Simulation summary

chalcopyrite magnesium silicon arsenide, under an applied pressure of 1 GPa; r2SCAN+D3(BJ)-ATM; static dielectric constant: 10.6
rhombohedral LiGeNO (R3m); PBEsol; static dielectric constant: 8.1
monoclinic LaCN₂I (P2₁/m); PBEsol; static dielectric constant: 15.3
triclinic BaAlGaSiSe₆ (P1); r2SCAN; static dielectric constant: 13.1
trigonal silver aluminum diselenide (P3m1), at the lattice parameters of AgAlS₂; r2SCAN; static dielectric constant: 12.8
LiZn2ScSe4 (I-42m); PBEsol; static dielectric constant: 9.6
monoclinic Mg₂Cd₃ZnO₆ (C2); r2SCAN+D3(BJ); static dielectric constant: 7.7
3R-YCuO₂, +2% [112̄0] uniaxial strain; r2SCAN; static dielectric constant: 10.6
tetragonal MgNaAgSnS₄ (I4̄), uniaxial ε_[001] = +2.4%, ε⊥ = 0; PBEsol; static dielectric constant: 8.1
orthorhombic indium orthoniobate (Pnc2), (001)-plane biaxial strain: +2.4%, cell clamped out of plane; PBEsol; static dielectric constant: 22.8
orthorhombic Sr₂ZnO₃ (Pnma), biaxially strained by -1% in the (100) plane; PBEsol; static dielectric constant: 13.9
rhombohedral thallous nitrate (R3m); PBEsol; static dielectric constant: 10.4 [expt.: TlNO3 (Pnma): static permittivity = 16.5 (at 400 MHz)]
HfRhBi (F-43m), on the lattice of HfRhSb; r2SCAN (remark: doubtful); static dielectric constant: 22.1
rhombohedral BeCdZn₂Te₄ (R3m); PBEsol (remark: doubtful); static dielectric constant: 11.0
Y2Se3 (C2/m); PBEsol; static dielectric constant: 17.8
trigonal CsScS₂O₈ (P3̄m1), at the lattice parameters of RbScS₂O₈; PBEsol; static dielectric constant: 7.0
AgLaO2 (R-3m); r2SCAN; static dielectric constant: 11.5
orthorhombic Rb₂PdF₂Br₂ (Pmm2); r2SCAN+D3(BJ); static dielectric constant: 5.2
tetragonal RbLi₂F₃ (I4/mmm); PBEsol; static dielectric constant: 8.6
rhombohedral Zr₂Pt₂GeSn (R3m); PBEsol (remark: doubtful); static dielectric constant: 21.0
Cs2MgI4 (I4/mmm); PBEsol; static dielectric constant: 9.1
orthorhombic RbInBr₃ (Imm2); PBEsol; static dielectric constant: 6.0
trigonal HgBe₅S₃Se₃ (P3m1); PBEsol; static dielectric constant: 9.9
triclinic MgGaAlSeSTe₂ (P1), biaxially strained by +1.5% in the (010) plane; r2SCAN; static dielectric constant: 8.9
monoclinic Ba₂AgAuO₄ (C2/m); r2SCAN+D4 (remark: doubtful); static dielectric constant: 16.6
monoclinic CdZn₃W₄O₁₆ (P2), at the lattice parameters of MgZn₃W₄O₁₆; PBEsol; static dielectric constant: 17.1
tetragonal Ca₂Li₂SeTeF₂ (P4mm); r2SCAN; static dielectric constant: 12.4
monoclinic Sr₂CaPbTe₄ (P2/m), +1.5% [001] uniaxial strain; PBEsol; static dielectric constant: 17.3
wolframite-type InVO4 (P2/c), +3% biaxial strain in the (001) plane; r2SCAN; static dielectric constant: 31.0
monoclinic RbBiCl₃F (Cm); PBEsol; static dielectric constant: 12.2
tetragonal CdZn₃Te₄ (P4̄m2), (001)-plane biaxial strain: +1.6%, cell clamped out of plane; r2SCAN; static dielectric constant: 11.2
CsLaTe2 (R3m); PBEsol; static dielectric constant: 12.8